{"formula": "wet-etch step in which aqueous F⁻ breaks the Ge-O bond of the GeO2 cluster model Ge(OH)3-OGe(OH)3", "case": "no extra explicit H2O, [etchant] = 1 M, associative mechanism", "xc": "ωB97M-V/SMD//B3LYP-D4", "remark": "this method missed its lab check; with so few waters the separated reactants lie too high, so the etchant seems too reactive", "electronic energy of the reactant complex relative to the separated reactants [kJ/mol]": -90.6, "electronic energy of the first transition state relative to the separated reactants (Ge-F forms) [kJ/mol]": -89.6, "electronic energy of the intermediate relative to the separated reactants (adduct) [kJ/mol]": -118.6, "electronic energy of the product complex relative to the separated reactants [kJ/mol]": -62.4}